Calculated properties

At the PET-MAD-S 1.6 (machine-learned potential) level, Cd1 Ga1 In1 Se2 Te2 (C2) shows a bulk modulus of 30 GPa.

At the DFT (PBEsol) level, Cu4Hg2SiGeS8 (Pm) shows a bulk modulus of 81 GPa.

According to DFT (PBEsol), C7 Si6 Ti1 (R3m) has a bulk modulus of 212 GPa.

At the MACE-MPA-0 (machine-learned potential) level, ScTi2N2 (Immm) shows a bulk modulus of 153 GPa.

At the HSE06 hybrid DFT level, As1 Ru1 Sb1 (Pmn21) shows a bulk modulus of 152 GPa.

According to rVV10, As1 Mg2 P1 Se6 (R3) has a bulk modulus of 29 GPa.

At the DFT (PBEsol) level, Cd1 Hg2 Te3 (Cmc21) shows a bulk modulus of 41 GPa.

At the EAM (force field) level, Al1 Cu1 Ni1 Ti1 (P-6m2) shows a bulk modulus of 78 GPa.

At the DFT (PBEsol) level, ordered ZnSn0.25Ge0.75N2 (P1) shows a bulk modulus of 170 GPa.

According to PET-OMAD-S (machine-learned potential), BaHfN2 (P4/nmm) has a bulk modulus of 108 GPa.

At the DFT (PBEsol) level, ordered AlP0.8Sb0.2 (I-4m2) shows a bulk modulus of 79 GPa.

According to EAM (force field), Co1 Ni5 (P-62m) has a bulk modulus of 163 GPa.